Computed values

We ran r²SCAN+rVV10 on Na4 P2 S6 in C2/m and found that its ΔHf is -1.01 eV per atom.